DFT results

formula, system, functional, remark, result
the reaction TiBr4* + SiH3* → TiBr3* + SiH3Br* on Si-terminated C54-TiSi2(111), -, harmonic transition-state theory on r²SCAN+rVV10//rev-vdW-DF2, the same calculation in rev-vdW-DF2 missed its lab check on barriers, base-10 logarithm of the per-site forward rate constant in s⁻¹ at 200 °C and unit coverages 6.4; base-10 logarithm of the per-site forward rate constant in s⁻¹ at 300 °C and unit coverages 7.4; base-10 logarithm of the per-site forward rate constant in s⁻¹ at 400 °C and unit coverages 8.1
the reaction Zr(CH3)* → Zr* + CH3* on Si-terminated ZrSi2(021) (axes c < a < b), -, harmonic transition-state theory on optB88-vdW//rev-vdW-DF2, the same calculation in rev-vdW-DF2 missed its lab check on barriers; an earlier saddle may be higher, "log10(kf/s⁻¹) at 200 °C 8.7; log10(kf/s⁻¹) at 300 °C 9.1; log10(kf/s⁻¹) at 400 °C 9.4; common logarithm of the rate constant of the back reaction in s⁻¹ per site, at 300 °C and unit coverages 7.6"
scission of surface-bound Ti(NH₂)Cl into surface-bound TiCl and NH₂ on the N/Ti termination of TiN(100), -, harmonic transition-state theory on RPBE//rev-vdW-DF2, -, "log10(kf/s⁻¹) at 200 °C -8.5; log10(kf/s⁻¹) at 300 °C -4.7; log10(kf/s⁻¹) at 400 °C -2.1; common logarithm of the rate constant of the back reaction in s⁻¹ per site, at 300 °C and unit coverages 9.6"
"bond-breaking step NH₃* → NH₂* + H* on chlorine-precovered molybdenum (110), 5.3 Cl nm⁻²", 1.12 nm² cell, harmonic transition-state theory on rev-vdW-DF2, "this method missed its lab check on clean surfaces' barriers; the layer rearranges into a higher form than its reference, and a lower one may exist", "log10(kf/s⁻¹) at 200 °C 4.0; log10(kf/s⁻¹) at 300 °C 5.5; log10(kf/s⁻¹) at 400 °C 6.5; common logarithm of the rate constant of the back reaction in s⁻¹ per site, at 300 °C and unit coverages 0.3"
splitting of molecularly adsorbed H₂ into 2 H adatoms on Al/Co-terminated CoAl(110), -, harmonic transition-state theory on RPBE//rev-vdW-DF2, it probably has a faster way to split; the saddle is mainly another motion than the bond's breaking, "log10(kf/s⁻¹) at 200 °C 9.6; log10(kf/s⁻¹) at 300 °C 9.9; log10(kf/s⁻¹) at 400 °C 10.0; common logarithm of the rate constant of the back reaction in s⁻¹ per site, at 300 °C and unit coverages 2.1; reactive sticking coefficient at 300 °C (log10) -2.1"
the reaction Ni(CH2CHCH2)(Cp)* → Ni(CH2CHCH2)* + (Cp)* on Ni/Si-terminated NiSi(111) precovered with 2.6 Si per nm², 1.16 nm² cell, harmonic transition-state theory on RPBE//rev-vdW-DF2, "DFT didn't follow the whole path; may be too fast, as any rise to the separated fragments isn't counted", log10(kf/s⁻¹) at 200 °C 3.3; log10(kf/s⁻¹) at 300 °C 5.0; log10(kf/s⁻¹) at 400 °C 6.3; reactive sticking coefficient at 300 °C (log10) -10.0
reaction AlH2(acac)* → AlH(acac)* + H* on Ru(0001), acac: acetylacetonate, harmonic transition-state theory on r²SCAN+rVV10//rev-vdW-DF2, the same calculation in rev-vdW-DF2 missed its lab check on barriers, "log10(kf/s⁻¹) at 200 °C 12.8; log10(kf/s⁻¹) at 300 °C 12.9; log10(kf/s⁻¹) at 400 °C 13.0; common logarithm of the rate constant of the back reaction in s⁻¹ per site, at 300 °C and unit coverages 13.1; reactive sticking coefficient at 300 °C (log10) 0.0"
SiHN(CH₃)₂(ads) → SiN(CH₃)₂(ads) + H(ads) on Si-terminated Mo₃Si(110), -, harmonic transition-state theory on rev-vdW-DF2, this method missed its lab check on barriers, log10(kf/s⁻¹) at 200 °C 10.5; log10(kf/s⁻¹) at 300 °C 11.1; log10(kf/s⁻¹) at 400 °C 11.5
CH₃CH₂CH₂* → CH₃CH₂CH* + H* on Ru/Si-terminated RuSi(110) with the CsCl structure, -, harmonic transition-state theory on optB88-vdW//rev-vdW-DF2, the same calculation in rev-vdW-DF2 missed its lab check on barriers, "log10(kf/s⁻¹) at 200 °C 5.3; log10(kf/s⁻¹) at 300 °C 6.6; log10(kf/s⁻¹) at 400 °C 7.5; common logarithm of the rate constant of the back reaction in s⁻¹ per site, at 300 °C and unit coverages 9.4"
the reaction Cu(acac)2* → Cu(acac)* + acac* on Al-terminated θ-CuAl2(001) precovered with 1.1 acac per nm², "1.83 nm² cell, acac: acetylacetonate", harmonic transition-state theory on rev-vdW-DF2, "this method missed its lab check on clean surfaces' barriers; it may split as it lands; the barrier may be far too high, as the path may not begin at the reactant's lowest pose; the surface itself rearranges; may be too fast, as any rise to the separated fragments isn't counted", log10(kf/s⁻¹) at 200 °C -0.1; log10(kf/s⁻¹) at 300 °C 2.2; log10(kf/s⁻¹) at 400 °C 3.8
the reaction H2* + O* → OH* + H* on Si-terminated hexagonal MoSi2(10-11), -, harmonic transition-state theory on optB88-vdW//rev-vdW-DF2, the same calculation in rev-vdW-DF2 missed its lab check on barriers, "base-10 logarithm of the per-site forward rate constant in s⁻¹ at 200 °C and unit coverages 1.4; base-10 logarithm of the per-site forward rate constant in s⁻¹ at 300 °C and unit coverages 2.8; base-10 logarithm of the per-site forward rate constant in s⁻¹ at 400 °C and unit coverages 3.7; common logarithm of the rate constant of the back reaction in s⁻¹ per site, at 300 °C and unit coverages 3.0"
AlH₂(N(CH₃)₂)(a) → AlH(N(CH₃)₂)(a) + H(a) on tungsten(110), -, harmonic transition-state theory on rev-vdW-DF2, this method missed its lab check on barriers, "log10(kf/s⁻¹) at 200 °C 12.7; log10(kf/s⁻¹) at 300 °C 12.7; log10(kf/s⁻¹) at 400 °C 12.8; common logarithm of the rate constant of the back reaction in s⁻¹ per site, at 300 °C and unit coverages 10.9; reactive sticking coefficient at 300 °C (log10) 0.0"
reaction Ni(CH3CH(CH2)CH3)Cl* → NiCl* + CH3CH(CH2)CH3* on Al/Ni-terminated NiAl(110), -, harmonic transition-state theory on r²SCAN+rVV10//rev-vdW-DF2, the same calculation in rev-vdW-DF2 missed its lab check on barriers, "log10(kf/s⁻¹) at 200 °C 5.6; log10(kf/s⁻¹) at 300 °C 6.9; log10(kf/s⁻¹) at 400 °C 7.7; common logarithm of the rate constant of the back reaction in s⁻¹ per site, at 300 °C and unit coverages 11.5"
CH₂NC* → CH₂* + CN* on Si-terminated NiSi₂(111), -, harmonic transition-state theory on r²SCAN+rVV10//rev-vdW-DF2, the same calculation in rev-vdW-DF2 missed its lab check on barriers, "log10(kf/s⁻¹) at 200 °C 3.0; log10(kf/s⁻¹) at 300 °C 5.0; log10(kf/s⁻¹) at 400 °C 6.3; common logarithm of the rate constant of the back reaction in s⁻¹ per site, at 300 °C and unit coverages 2.8"
the reaction MoH2Cp2* → MoH2(Cp)* + (Cp)* on Mo/N-terminated β-Mo2N(001), -, harmonic transition-state theory on RPBE//rev-vdW-DF2, it probably has a faster way to split, "log10(kf/s⁻¹) at 200 °C 13.0; log10(kf/s⁻¹) at 300 °C 13.1; log10(kf/s⁻¹) at 400 °C 13.1; common logarithm of the rate constant of the back reaction in s⁻¹ per site, at 300 °C and unit coverages 8.0; reactive sticking coefficient at 300 °C (log10) 0.0"
surface reaction SiClI₂* → SiI₂* + Cl* on the Si-terminated IrSi(011) surface (axes b < a < c), -, harmonic transition-state theory on rev-vdW-DF2, this method missed its lab check on barriers; the saddle has no imaginary mode on a rigid slab, "log10(kf/s⁻¹) at 200 °C 11.7; log10(kf/s⁻¹) at 300 °C 11.9; log10(kf/s⁻¹) at 400 °C 12.0; common logarithm of the rate constant of the back reaction in s⁻¹ per site, at 300 °C and unit coverages 5.8"
CH₂C(O)CHC(CH)O* → CH₂C(O)CHC(C)O* + H* on Co(0001), -, harmonic transition-state theory on RPBE//rev-vdW-DF2, -, "log10(kf/s⁻¹) at 200 °C 6.7; log10(kf/s⁻¹) at 300 °C 7.9; log10(kf/s⁻¹) at 400 °C 8.7; common logarithm of the rate constant of the back reaction in s⁻¹ per site, at 300 °C and unit coverages 8.5"
the reaction Ir(EtCp)(CO)2* → Ir(CO)2* + (EtCp)* on Ir(111), -, harmonic transition-state theory on rev-vdW-DF2, this method missed its lab check on barriers, "log10(kf/s⁻¹) at 200 °C 9.1; log10(kf/s⁻¹) at 300 °C 9.9; log10(kf/s⁻¹) at 400 °C 10.4; common logarithm of the rate constant of the back reaction in s⁻¹ per site, at 300 °C and unit coverages 7.2; reactive sticking coefficient at 300 °C (log10) 0.0"
reaction Rh(C2H4)(Cp)* → Rh(C2H4)* + (Cp)* on Al/Rh-terminated RhAl(110), -, harmonic transition-state theory on rev-vdW-DF2, this method missed its lab check on barriers, "log10(kf/s⁻¹) at 200 °C 9.7; log10(kf/s⁻¹) at 300 °C 10.5; log10(kf/s⁻¹) at 400 °C 11.0; common logarithm of the rate constant of the back reaction in s⁻¹ per site, at 300 °C and unit coverages 9.9"
reaction cyclo[C(CH3)CH2CH2CHCH]* → MeCpH* + H* on Al/Sc-terminated Al3Sc(111), MeCpH: 1-methylcyclopentadiene, harmonic transition-state theory on optB88-vdW//rev-vdW-DF2, the same calculation in rev-vdW-DF2 missed its lab check on barriers, "log10(kf/s⁻¹) at 200 °C 7.0; log10(kf/s⁻¹) at 300 °C 8.2; log10(kf/s⁻¹) at 400 °C 9.0; common logarithm of the rate constant of the back reaction in s⁻¹ per site, at 300 °C and unit coverages 6.4"
cyclo[CH(SiH₂)CHCHCHCH]* + * → cyclo[CH(SiH)CHCHCHCH]* + H* on CoSi(100) (Co/Si-terminated), -, harmonic transition-state theory on optB88-vdW//rev-vdW-DF2, the same calculation in rev-vdW-DF2 missed its lab check on barriers, log10(kf/s⁻¹) at 200 °C 9.8; log10(kf/s⁻¹) at 300 °C 10.5; log10(kf/s⁻¹) at 400 °C 11.0
reaction Pt(MeCp)(CH3)* → Pt(MeCp)* + CH3* on Si-terminated PtSi(011) (axes b < a < c), -, harmonic transition-state theory on optB88-vdW//rev-vdW-DF2, the same calculation in rev-vdW-DF2 missed its lab check on barriers, "log10(kf/s⁻¹) at 200 °C 10.7; log10(kf/s⁻¹) at 300 °C 11.1; log10(kf/s⁻¹) at 400 °C 11.4; common logarithm of the rate constant of the back reaction in s⁻¹ per site, at 300 °C and unit coverages 0.7"
reaction cyclo[CH2CH2CHCHCH]* → CpH* + H* on N-terminated ε-TaN(10-11), -, harmonic transition-state theory on r²SCAN+rVV10//rev-vdW-DF2, "the same calculation in rev-vdW-DF2 missed its lab check on barriers; the barrier may be too low, as DFT didn't follow the whole path", "log10(kf/s⁻¹) at 200 °C 4.5; log10(kf/s⁻¹) at 300 °C 6.1; log10(kf/s⁻¹) at 400 °C 7.2; common logarithm of the rate constant of the back reaction in s⁻¹ per site, at 300 °C and unit coverages -2.1"
the reaction Rh(CH2CHCHCH2)* → Rh* + CH2CHCHCH2* on Rh(211), -, harmonic transition-state theory on RPBE//rev-vdW-DF2, the saddle is mainly another motion than the bond's breaking, "log10(kf/s⁻¹) at 200 °C 8.2; log10(kf/s⁻¹) at 300 °C 9.0; log10(kf/s⁻¹) at 400 °C 9.5; common logarithm of the rate constant of the back reaction in s⁻¹ per site, at 300 °C and unit coverages 8.4"